phosphosilicate glass with one P to eight Si (modelled as Si32P4O74), reaction Si-O + H2O → Si-OH + H-O of one molecule with one Si-O bond, at one 1.6 Å bond picked as typical, with the attacked Si bonded to 4 O, and the leaving O to 2 Si at an angle of 161° to the bond / r2SCAN+rVV10 (remark: this method missed its lab check on reaction energies; the glass is a bond-switching model) / ΔE_rxn (vs. free molecule + empty glass, negative = favourable): 0.48 eV
bond-cleaving attack of water, assisted by F⁻, on the Si–N bond of the Si3N4 cluster model SiF3-N(SiH3)2 in the aqueous phase, 1 M etchant, 3 more waters treated explicitly, associative channel / PBE0-D3(BJ)/SMD//B3LYP-D4 (remark: this method missed its lab check; the change with temperature is unreliable; ωB97M-V's Si-N barriers are far below those from measured etch rates) / per-bond log10 TST rate (rate in s⁻¹) for 1 M etchant at T = 80 °C: 3.2
Zr on W's site in free-standing monolayer 2H-WS2 / rev-vdW-DF2 / q at EF = E_VBM + Eg/2: -1 e
clean molybdenum (110) surface, Mo(CO)6 adsorbed on a full inhibitor layer of acetylacetone (enol) (bound by Hacac → C5H7O2* + ½ H2; 3.3 per nm²), 1.54 nm² supercell, gas pressure 10 Pa / transition-state theory on r2SCAN+rVV10 (remark: not checked against measurements; with estimated vibrations) / lg θeq for molecular adsorption at 250 °C, with no reactions considered: -8.9
fluorinated α-Al2O3(1-102), with 8.2 terminal F and 8.2 bridging F per nm², etch step *AlF3 + HF(g) → *AlF3-F + H (on 1 O) (HF splitting its H-F bond), simulation box with 1.22 nm² in-plane area / r2SCAN+rVV10 (remark: the surface is metastable, as it has a lower form) / zero-point energy correction to the adsorption energy prior to reaction: 0.07 eV
α-quartz silica (space group P3_221, no. 154), B interstitial, charge -1, atom: Si with 3 O at 1.63 to 1.65 Å and 1 B at 1.96 Å, 2.0 Å from the defect / HSE06 ΔSCF on r2SCAN geometries (remark: such values missed their lab check; the frozen core may make Si's shifts 10 to 20% too large) / Si 2p binding energy shift with respect to the pristine bulk: -2.26 eV
RuAl(110) with 1.0 Cl per nm² on its terrace, etch step *AlCl2 + *Cl → AlCl3(g) (the Al is an adatom, and takes Cl from the terrace), 1.00 nm² cell / r2SCAN+rVV10 (remark: r2SCAN+rVV10's magnetism here may be an artefact) / interatomic Al-Cl distance in the activated complex (bond made by the reaction): 2.51 Å / Ru-Cl interatomic distance at the saddle point, shorter of two bonds the reaction breaks: 2.74 Å / Ru–Cl distance at the saddle point, longer of two bonds broken by the reaction: 2.76 Å / lower bound on ν‡, the imaginary frequency at the saddle point: 71 cm^-1
amorphous GeSe / HSE06 on r2SCAN+rVV10 cells (remark: a learned potential made the glass) / calculated HOMO–LUMO gap including tail states: 1.33 eV
Ti(NH3)(ads) → Ti(NH2)(ads) + H(ads) on TiN(100) with mixed N/Ti termination / harmonic transition-state theory on optB88-vdW//rev-vdW-DF2 (remark: the same calculation in rev-vdW-DF2 missed its lab check on barriers; the barrier may be too low, as DFT didn't follow the whole path) / base-10 logarithm of the forward reaction rate constant in s⁻¹ at 200 °C: 9.4 / base-10 logarithm of the forward reaction rate constant in s⁻¹ at 300 °C: 10.0 / base-10 logarithm of the forward reaction rate constant in s⁻¹ at 400 °C: 10.5 / log10 of the site-normalized backward rate constant in s⁻¹ at unit coverages, 300 °C: 5.2
bare NiAl(110), C atom (bonded to H, 2 C and Co; one of 5 alike) of intact adsorbed CoCp(CO)2, coverage 1.08 per nm² / PBEsol ΔSCF on r2SCAN+rVV10 geometries (remark: not checked against measurements) / core-level C 1s binding-energy shift (relative to C bonded to H, 2 C and Co in gaseous CoCp(CO)2, after adding the adsorbate-free surface's work function): -1.73 eV
amorphous Si3N4 with 4.3 NH2 and 4.3 NH per nm², MoO2Cl2 adsorbed on a full inhibitor layer of 1,2,4-triazole (bound by triazole + NH2* → C2H2N3* + NH3; 3.4 per nm²), less one molecule per cell,, 1.16 nm² cell / transition-state theory on HSE06-D3(BJ)//r2SCAN+rVV10 (remark: not checked against measurements; one patch of a glass that a learned potential made; the slab has a lower form; with estimated vibrations) / Arrhenius desorption activation energy of the intact molecule at 400 °C: 1.46 eV / log10 of the molecular desorption rate constant in s⁻¹ at 250 °C: 4.1 / log10 of the molecular desorption rate constant in s⁻¹ at 400 °C: 7.2 / log10 of the molecular desorption rate constant in s⁻¹ at 550 °C: 9.2
hydroxylated monoclinic HfO2(-111), with 2.3 terminal OH and 2.3 bridging OH per nm², surface O atom (bonded to H and Hf, and to Al of the adsorbate; 0.1 Å above the adsorbate-free surface's top heavy atom) beside intact adsorbed AlCl3, coverage 0.76 per nm² / r2SCAN+rVV10 / bonded O–H distance: 0.96 Å / bonded O–Hf distance: 2.11 Å / r(O_surf–Al_ads): 1.81 Å